Simulation summary

[GAM] NiPtAl2 [P4/mmm], +0.8% uniaxial strain along [001]: density of states within about 0.2 eV of the Fermi level = 0.407 states/eV per atom, mean Fermi velocity = 6.886 10⁵ m/s, energy relative to the unstrained cell = 0.181 meV/atom, uniaxial stress, positive in tension = 0.460 GPa
[PBEsol+D3(BJ)] CGe4Sn [Imm2, no. 44], under 3 GPa pressure: density of states within about 0.2 eV of the Fermi level = 0.145 states/eV per atom
[DFT-LDA] PtAl5 [P-3m1]: density of states within about 0.2 eV of the Fermi level = 0.390 states/eV per atom
[HISS] Ti2NiAl3 [R-3m], on the lattice of Ti2PdAl3 (remark: doubtful: a missing or small moment may come from starting with too little spin, or none): density of states within about 0.2 eV of the Fermi level = 0.536 states/eV per atom
[DFT (PBEsol)] SrRh2SiAs [I4mm]: density of states within about 0.2 eV of the Fermi level = 0.540 states/eV per atom, shear modulus (Hill average) = 62.05 GPa, Young's modulus (Hill average) = 153.3 GPa, elastic constant C11 = 195.3 GPa, elastic constant C12 = 71.47 GPa, elastic constant C13 = 66.98 GPa
[HSE06 hybrid DFT] AlRu5W2 [Amm2, no. 38]: density of states within about 0.2 eV of the Fermi level = 0.503 states/eV per atom
[DFT (PBEsol)] CGe2Si3 [I-4m2, no. 119], -3.6% axial strain along [110] at fixed cross-section: density of states within about 0.2 eV of the Fermi level = 0.119 states/eV per atom, energy relative to the unstrained cell = 11.64 meV/atom, uniaxial stress, positive in tension = -6.054 GPa
[rVV10] C3Pb2Si3 [Pm, no. 6]: density of states within about 0.2 eV of the Fermi level = 0.290 states/eV per atom
[HSE12s+SOC] CoCuNiSn2 [P3m1, no. 156], same cell size and shape as CoNiCuAl2 (remark: doubtful: the cells may differ in a second way, such as a distortion that only some of them made, so their differences needn't come from the stated change): density of states within about 0.2 eV of the Fermi level = 0.333 states/eV per atom
[PBEsol+SOC] DyRh2PtB [P4/mmm]: density of states within about 0.2 eV of the Fermi level = 1.747 states/eV per atom, largest spin moment on one atom = 4.680 μB, largest orbital moment on one atom, in size = 3.107 μB
[r2SCAN+rVV10] PdCo2Sn4 [R-3m]: density of states within about 0.2 eV of the Fermi level = 0.557 states/eV per atom
[DFT (PBEsol)] YPd [Cmcm]: density of states within about 0.2 eV of the Fermi level = 0.657 states/eV per atom, mean Fermi velocity = 4.669 10⁵ m/s
[DFT (PBEsol)] MoNbRhTa [F-43m, no. 216]: density of states within about 0.2 eV of the Fermi level = 0.970 states/eV per atom, mean Fermi velocity = 3.516 10⁵ m/s, shear modulus (Hill average) = 91.79 GPa, Young's modulus (Hill average) = 244.7 GPa, elastic constant C11 = 368.0 GPa, elastic constant C12 = 182.3 GPa
[DFT-LDA] WPdPt [Cmcm], +3.6% biaxial strain in the (100) plane: density of states within about 0.2 eV of the Fermi level = 0.628 states/eV per atom, energy relative to the unstrained cell = 67.38 meV/atom, mean in-plane stress, positive in tension = 19.55 GPa
[HSE06 hybrid DFT] Cu2Ta3 [I4/mmm, no. 139]: density of states within about 0.2 eV of the Fermi level = 0.435 states/eV per atom, shear modulus (Hill average) = 74.95 GPa, Young's modulus (Hill average) = 198.5 GPa, elastic constant C11 = 254.2 GPa, elastic constant C12 = 172.1 GPa, elastic constant C13 = 137.4 GPa
[r2SCAN meta-GGA] NiIn4Cu2 [I4/mmm]: density of states within about 0.2 eV of the Fermi level = 0.271 states/eV per atom
[DFT (PBEsol)] Ge2NiY [R-3m, no. 166]: density of states within about 0.2 eV of the Fermi level = 0.332 states/eV per atom, mean Fermi velocity = 5.906 10⁵ m/s, shear modulus (Hill average) = 51.11 GPa, Young's modulus (Hill average) = 133.2 GPa, elastic constant C11 = 213.8 GPa, elastic constant C12 = 87.30 GPa
[vdW-DF-cx] AgCu7 [P4/mmm, no. 123]: density of states within about 0.2 eV of the Fermi level = 0.288 states/eV per atom
[DFT (PBEsol)] Ge5Pb [Imm2, no. 44]: density of states within about 0.2 eV of the Fermi level = 0.093 states/eV per atom, shear modulus (Hill average) = 33.40 GPa, Young's modulus (Hill average) = 83.59 GPa, Poisson's ratio (Hill average) = 0.252, longitudinal speed of sound in a polycrystal = 4.030 km/s, transverse speed of sound in a polycrystal = 2.322 km/s
[LDA+SOC] AgBaMg [I4/mmm, no. 139]: density of states within about 0.2 eV of the Fermi level = 0.751 states/eV per atom
[r2SCAN meta-GGA] AgAlCu [Cc, no. 9]: density of states within about 0.2 eV of the Fermi level = 0.275 states/eV per atom
[DFT-LDA] In3Zr [I4/mmm, no. 139], (001) plane strained biaxially by +2.4%: density of states within about 0.2 eV of the Fermi level = 0.409 states/eV per atom, mean Fermi velocity = 5.609 10⁵ m/s, energy relative to the unstrained cell = 13.89 meV/atom, mean in-plane stress, positive in tension = 4.446 GPa
[HSEsol] cubic perovskite BaNbO3, under 5 GPa pressure: density of states within about 0.2 eV of the Fermi level = 0.170 states/eV per atom
[DFT (PBEsol)] rock-salt indium(II) selenide [Fm-3m, no. 225], +3% uniaxial deformation along [001]: density of states within about 0.2 eV of the Fermi level = 0.423 states/eV per atom, mean Fermi velocity = 9.368 10⁵ m/s, energy relative to the unstrained cell = 2.763 meV/atom, uniaxial stress, positive in tension = 0.913 GPa